Computed values

CaNi₅P₂ [Immm]
functional: r2SCAN
reflectivity (450 nm): 49 %
reflectivity (550 nm): 51 %
reflectivity (633 nm): 56 %
reflectivity (650 nm): 57 %

WCr2Ni9 [P4/mmm]
functional: r2SCAN
reflectivity (450 nm): 65 %
reflectivity (550 nm): 65 %
reflectivity (633 nm): 63 %
reflectivity (650 nm): 63 %

ScIr₂SiB [I4mm]
functional: r2SCAN
reflectivity (450 nm): 46 %
reflectivity (550 nm): 48 %
reflectivity (633 nm): 47 %
reflectivity (650 nm): 47 %

Ta₅N₆ [P6₃/mcm]
functional: r2SCAN
reflectivity (450 nm): 46 %
reflectivity (550 nm): 46 %
reflectivity (633 nm): 49 %
reflectivity (650 nm): 50 %

La₆CoIn₂C [R3̄]
functional: r2SCAN
reflectivity (450 nm): 52 %
reflectivity (550 nm): 53 %
reflectivity (633 nm): 50 %
reflectivity (650 nm): 49 %

SrPtGeSi [Cmcm]
functional: r2SCAN
reflectivity (450 nm): 42 %
reflectivity (550 nm): 41 %
reflectivity (633 nm): 45 %
reflectivity (650 nm): 47 %

Sr3Pd7Si2 [R-3m]
functional: r2SCAN
reflectivity (450 nm): 46 %
reflectivity (550 nm): 55 %
reflectivity (633 nm): 57 %
reflectivity (650 nm): 57 %

MgAg₂Au₆ [C2/m]
functional: r2SCAN
reflectivity (450 nm): 57 %
reflectivity (550 nm): 76 %
reflectivity (633 nm): 87 %
reflectivity (650 nm): 88 %